First-principles data

α-cristobalite SiO2(101) with 4.9 single silanols per nm², band of the antisymmetric Si-O stretch of O bonded to two Si (one mode per cell) at the reacting site after the step O-H* + SiMe3(OEt) → O-SiMe2(OEt)* + CH4, 1.6 nm² cell by DFT-PBEsol (remark: not checked against measurements; the product may have lower forms; rough, from few k-points) => integrated IR absorption intensity per cell, summed over both in-plane polarisations 140 km/mol